Simulation summary

Experimentally, ZnCO3 (smithsonite) has a refractive index of 1.621 (at 589 nm, along c, natural mineral). Experimentally, ZnCO3 (smithsonite, R-3c) has a refractive index of 1.849 (at 589 nm, in the basal plane, 97% ZnCO3, 3% (Ca,Fe)CO3). According to r2SCAN shifted to the HSE06 gap, ZnCO3 (Pnma) has a refractive index along the a axis at 589 nm of 1.67, a refractive index at 589 nm for light polarized along b of 1.83 and a refractive index along the c axis at 589 nm of 1.80.

According to r2SCAN shifted to the HSE06 gap, monoclinic Rb4U3O8(AsO4)2 (P2_1/m) has a refractive index at 589 nm for light polarized along b of 1.81, a refractive index along the c axis at 589 nm of 1.84 and a refractive index along the a axis at 589 nm of 1.85.

At the r2SCAN+rVV10 shifted to the HSE06 gap level, triclinic C24H24Cu2N6O12 (P-1) shows a refractive index at 589 nm in a direction 28° from the a axis of 1.51, a refractive index at 589 nm at 43° to the c axis of 1.88 and a refractive index at 589 nm in a direction 28° from the b axis of 1.98.

At the r2SCAN+rVV10 shifted to the HSE06 gap level, tetragonal La4O4ICl3 (P4mm) shows an ordinary refractive index at 589 nm of 2.08 and a refractive index along the c axis at 589 nm of 2.04.

At the r2SCAN+rVV10 shifted to the HSE06 gap level, monoclinic C10H9BrO3 (P2_1) shows a refractive index at 589 nm for light polarized along b of 1.72, a refractive index along the a axis at 589 nm of 1.77 and a refractive index along c* at a wavelength of 589 nm of 1.79.

According to r2SCAN+rVV10 shifted to the HSE06 gap, rhombohedral Li3CeTe3 (R-3) has an ordinary refractive index at 589 nm of 2.30 and a refractive index along the c axis at 589 nm of 2.31.

According to r2SCAN shifted to the HSE06 gap, monoclinic Ca2Mg(BO3)2 (C2/m) has a refractive index at 589 nm at 9° to the c axis of 1.68, a refractive index at 589 nm for light polarized along b of 1.74 and a n (λ = 589 nm, E nearly ⊥ bc) of 1.76.

According to r2SCAN shifted to the HSE06 gap, orthorhombic CaLa3VO8 (Cmcm) has a refractive index along the a axis at 589 nm of 2.04, a refractive index at 589 nm for light polarized along b of 2.00 and a refractive index along the c axis at 589 nm of 2.03.

According to r2SCAN shifted to the HSE06 gap, rhombohedral Ca2NAt (R-3m) has an ordinary refractive index at 589 nm of 2.54 and a refractive index along the c axis at 589 nm of 2.60.

According to r2SCAN+U shifted to the HSE06 gap, Sr7Mn4O15 (P21/c) has a refractive index at 589 nm for light polarized along b of 2.16, a refractive index at 589 nm in a direction 35° from the a axis of 2.17 and a refractive index at 589 nm at 33° to the c axis of 2.23.

At the r2SCAN shifted to the HSE06 gap with spin–orbit coupling level, tetragonal Ba4BiTe2Br (I4/mmm) shows an ordinary refractive index at 589 nm of 2.77 and a refractive index along the c axis at 589 nm of 2.67.

According to r2SCAN shifted to the HSE06 gap, orthorhombic Ca2MgCrN4 (Pmn2_1) has a refractive index along the a axis at 589 nm of 2.69, a refractive index at 589 nm for light polarized along b of 2.60 and a refractive index along the c axis at 589 nm of 2.56.